Q: What does r2SCAN+rVV10 give for BeO:Zn (4.17 cat%), layered hexagonal structure with the layers fixed flat (stress-free, one quasi-random Be46Zn2O48 cell)?
A: The mean net Bader charge of Be is 1.76 e, the mean net Bader charge of Zn is 1.30 e and the mean net Bader charge of O is -1.74 e.